{"formula": "Zr4In2AlGa", "sg": "P4/mmm", "xc": "PET-MAD-S 1.6 (machine-learned potential)", "volume [Å³ per atom]": 20.4}
{"formula": "(110)-oriented tetragonal Mg2SeTe surface", "sg": "P4/mmm", "case": "8.6 Å thick film", "xc": "PBEsol", "surface energy [J/m²]": 0.31}
{"formula": "hexagonal NbNi2", "sg": "P63/mmc", "case": "neutral Nb_Ni (site 1 of 2), cell size N_atoms = 36", "xc": "r²SCAN", "mean outward shift of the defect site's first shell of neighbours [Å]": 0.079, "largest shift of a host atom [Å]": 0.098}
{"formula": "tetragonal AuAg2In", "sg": "P4/mmm", "case": "neutral V_Au, 32-atom cell, chemical potentials of the pure elements", "xc": "r²SCAN", "defect formation energy [eV]": 0.62}
{"formula": "(010)-oriented orthorhombic Au3CuGa2 surface", "sg": "Pmmn", "case": "10.7 Å thick film", "xc": "GAM", "density of states within about 0.2 eV of the Fermi level [states/eV per atom]": 0.315}
{"formula": "(100)-oriented tetragonal ScAsTe surface", "sg": "P4/nmm", "case": "7.8 Å thick film", "xc": "PBEsol", "surface energy [J/m²]": 0.95}
{"formula": "orthorhombic TiSi", "sg": "Cmmm", "xc": "r²SCAN", "remark": "doubtful: a label or description may not fit the structure that was computed", "lattice constant a [Å]": 3.651, "lattice constant b [Å]": 4.144, "lattice constant c [Å]": 3.808, "density [g/cm³]": 4.378, "mean distance to the nearest neighbour [Å]": 2.638, "shortest distance between two atoms [Å]": 2.638, "lab value": "TiSi (orthorhombic, Pnma): density = 4.34 g/cm³ (printed as specific gravity)"}
{"formula": "tetragonal Cu3SbSe4", "sg": "I-42m", "case": "Hf_Sb, 1 of 4 replaced", "xc": "r²SCAN+SOC", "density of states within about 0.4 eV of the Fermi level [states/eV per atom]": 0.397}
{"formula": "tetragonal CuGaSe2", "sg": "I-42m", "xc": "PBEsol", "energy of formation [eV per atom]": -0.33, "lab value": "CuGaSe2 (I-42d): formation enthalpy = -316.6 kJ/mol"}
{"formula": "Sr3In8Sn3", "sg": "C2/m", "case": "neutral In vacancy (5-fold site), 28-atom cell", "xc": "r²SCAN", "density of states within about 0.4 eV of the Fermi level [states/eV per atom]": 0.394}
{"formula": "tetragonal Rb2CuAuCl6", "sg": "I4/mmm", "xc": "PET-OMat-S (machine-learned potential)", "lowest optical phonon at the zone centre (negative if imaginary) [cm⁻¹]": 14.88}
{"formula": "Mg2TaPd9", "sg": "P4/mmm", "xc": "optPBE-vdW", "density of states within about 0.4 eV of the Fermi level [states/eV per atom]": 0.702}
{"formula": "orthorhombic AuAg5In2", "sg": "Pbam", "case": "Cu_Ag (site 3 of 3), 1 of 20 replaced", "xc": "HSE06", "density of states within about 0.4 eV of the Fermi level [states/eV per atom]": 0.246}
{"formula": "(001)-oriented monoclinic Pd2Au2AgCu2 surface", "sg": "C2/m", "case": "17.7 Å thick film", "xc": "LDA", "work function [eV]": 5.20}
{"formula": "Hf2ZrNi", "sg": "P4/mmm", "case": "(110) surface, 4.5 Å film", "xc": "r²SCAN+rVV10", "surface energy [J/m²]": 1.87}
{"formula": "tetragonal RbCl2F", "sg": "P4/mmm", "xc": "r²SCAN", "volume [Å³ per atom]": 27.0}
{"formula": "(100)-oriented tetragonal LaAg2Zn2 surface", "sg": "I4/mmm", "case": "6.4 Å thick film", "xc": "HSE06", "density of states within about 0.2 eV of the Fermi level [states/eV per atom]": 0.588}
{"formula": "orthorhombic YVO4", "sg": "Cmcm", "case": "Hf_Y, 1 of 6 replaced", "xc": "r²SCAN", "lattice constant a [Å]": 5.797, "lattice constant b [Å]": 8.581, "lattice constant c [Å]": 7.047, "mean distance from the doped site to its 6 nearest neighbours [Å]": 2.095, "change in volume per atom [%]": -2.037}
{"formula": "RbCl2", "sg": "I4/mmm", "case": "Se substituting for Cl (6-fold site), 1 in 20", "xc": "WC", "net spin moment of the cell [μB]": 1, "largest spin moment on one atom [μB]": 0.294}
{"formula": "(110)-oriented cubic K3CrH6 surface", "sg": "Fm-3m", "case": "11.9 Å thick film", "xc": "HSE06", "distance between the film's outermost nuclei [Å]": 11.03, "shortest distance between two atoms [Å]": 1.721}
{"formula": "monoclinic TiNb5Ni9", "sg": "Cm", "xc": "PET-OMat-S (machine-learned potential)", "energy of formation [eV per atom]": -0.15}
{"formula": "La3AuAl3Si2", "sg": "P-62m", "case": "(10-10) surface, 18.7 Å film", "xc": "r²SCAN", "mean distance to the nearest neighbour [Å]": 2.819, "distance between the film's outermost nuclei [Å]": 17.97, "shortest distance between two atoms [Å]": 2.541}
{"formula": "orthorhombic V3Pt4Ni", "sg": "Pmmm", "xc": "OFR2", "density of states within about 0.4 eV of the Fermi level [states/eV per atom]": 1.007}
{"formula": "(10-10)-oriented rhombohedral Mo3Co3Al2 surface", "sg": "R32", "case": "6.0 Å thick film", "xc": "SOGGA", "remark": "doubtful: it includes the strain energy of another functional's geometry", "surface energy [J/m²]": 2.69}